[r2SCAN+rVV10] a free-standing (101) film of 10 cation layers cut from polar orthorhombic (Pca21) Hf0.5Zr0.5O2, polar axis c, Hf and Zr in alternate planes, bare (remark: not checked against measurements): out-of-plane distance between metal-ion layers 7 and 8, numbered from the positively poled face = 1.872 Å, out-of-plane distance between metal-ion layers 8 and 9, numbered from the positively poled face = 1.935 Å, out-of-plane distance between metal-ion layers 9 and 10, numbered from the positively poled face = 1.606 Å
[r2SCAN+rVV10] slab model of the orthorhombic Pca21 ZrO2 (111) surface (free-standing, 10 cation layers), polar axis c, with 4 H2O taken up on each face and 1 × (H⁺ taken off on the positive face and H⁺ added on the negative face) per 46 Å² cell (remark: not checked against measurements): out-of-plane distance between metal-ion layers 7 and 8, numbered from the positively poled face = 2.967 Å, out-of-plane distance between metal-ion layers 8 and 9, numbered from the positively poled face = 2.964 Å, out-of-plane distance between metal-ion layers 9 and 10, numbered from the positively poled face = 2.957 Å
[r2SCAN+rVV10] slab model of the orthorhombic Pca21 HfO2 (101) surface (free-standing, 12 cation layers), polar axis c, 1×2 cell, with 1 × (O²⁻ added on the positive face and O²⁻ taken off on the negative face) per 73 Å² cell (remark: not checked against measurements): out-of-plane distance between metal-ion layers 7 and 8, numbered from the positively poled face = 1.806 Å, out-of-plane distance between metal-ion layers 8 and 9, numbered from the positively poled face = 1.817 Å, out-of-plane distance between metal-ion layers 9 and 10, numbered from the positively poled face = 1.806 Å, out-of-plane distance between metal-ion layers 10 and 11, numbered from the positively poled face = 1.880 Å, out-of-plane distance between metal-ion layers 11 and 12, numbered from the positively poled face = 1.662 Å